Computed values

crystal	symmetry	case	method	result
BaMg4Ge3 (barium magnesium germanide)	P4/mmm, #123	(1 0 0) surface plane, BaMg2Ge termination above Mg2Ge2 and, on the other side, Mg2Ge2 termination above BaMg2Ge	r2SCAN	mean surface energy 0.98 J/m²; mean tensile surface stress averaged over directions 0.5 N/m
Ca2CoIrO6 (calcium cobalt iridium oxide)	P2_1/c, #14	(0 0 1) surface plane, a half-occupied layer of Ca2O2 termination above 2 O, CoIr, 2 O, Ca2O2 and 2 O	r²SCAN+U	outer atoms move out from slab middle (O) 0.04 Å; outer atoms move out from slab middle (Ca) -0.32 Å
V8N (vanadium nitride)	P4_2/mnm, #136	neutral nitrogen vacancy, N-rich	r2SCAN	formation energy 3.7 eV
MnSnF6 (manganese tin fluoride)	R-3, #148	(01-12) surface plane, F termination above 2 F, from the bulk band edges	HSE06	ionization energy 8.9 eV